Computed values

Within HSE06 on r2SCAN geometries, a Ga atom (bonded to 5 O; 3.22 Å from the defect) at interstitial H (charge -1; as a hydroxyl; nearest metals Ga at 2.6 Å, In at 2.7 Å, Ga at 2.8 Å, Ga at 3.1 Å and Ga at 3.2 Å) in amorphous indium-gallium oxide (1:5 In:Ga) (remark: such values missed their lab check; a learned potential made the glass; metals trap two of the electrons, and in HSE06 such forms are almost never as stable as charge +1; includes a lasting rearrangement of the glass) is found to have a C_Q (e²qQ/h) of ⁷¹Ga of 15.2 MHz.